Calculated properties

Crystal  Symmetry  Case  Theory  Remark  Result
inverse spinel NiFe2O4  Imma  Au substituting for Ni, 1 in 4  r2SCAN+rVV10  -  total spin magnetic moment of the cell 45 μ_B; maximum atom-resolved spin moment 4.070 μ_B
tetragonal BaGd₂PdO₅(101) surface  #127  d_slab = 6.5 Å  HSE06  -  calculated electronic band gap 2.33 eV
CaSc2Zr3N6  P-1  neutral Zr vacancy (site 1 of 2), 36-atom cell, from the pure elements  PBEsol  doubtful: it relaxed to a cell whose proportions differ from the given one's by over 8%  formation energy E_f 6.33 eV
orthorhombic Cu₂CdGeSe₄(110) surface  -  d_slab = 10.4 Å  SOGGA  doubtful: it includes the strain energy of another functional's geometry  γ_surf 0.25 J m⁻²
AlH3  Cmcm  neutral H vacancy (site 2 of 4), 72-atom cell  PBEsol+D3(BJ)  -  total spin magnetic moment of the cell 1 μ_B; maximum atom-resolved spin moment 0.079 μ_B
trigonal HfTaN₂  #164  -  r2SCAN  -  D(E) averaged from about 0.4 eV below to about 0.4 eV above EF 0.408 states/eV per atom
monoclinic Hf₃Ta₂C₅  #12  neutral Hf(Ta) center, 30-atom supercell  r2SCAN  -  D(E) averaged from about 0.4 eV below to about 0.4 eV above EF 0.225 states/eV per atom
Pb2SeTe  Pmn21  (010) surface, 12.6 Å film  PBEsol  -  ionization energy 4.43 eV
AuSn3  C2  neutral Au interstitial, 32-atom cell  PBEsol  -  D(E) averaged from about 0.4 eV below to about 0.4 eV above EF 0.424 states/eV per atom
monoclinic Mg₃Cd₂Zn₂O₇  #8  neutral Vac(Mg) center (site 1 of 3), 42-atom supercell  DD-PBE0  -  calculated largest Eg near the Fermi energy 1.610 eV; calculated energy gap between occupied and unoccupied states 0.854 eV; total spin magnetic moment of the cell 2 μ_B; maximum atom-resolved spin moment 0.659 μ_B
rhombohedral AgCu₃(11-20) surface  #166  d_slab = 5.3 Å  r2SCAN+D3(BJ)-ATM  -  D(E) averaged from about 0.2 eV below to about 0.2 eV above EF 0.338 states/eV per atom
hexagonal Mn₃Ge(10-11) surface  #194  d_slab = 12.0 Å  r2SCAN  doubtful  electron work function 3.94 eV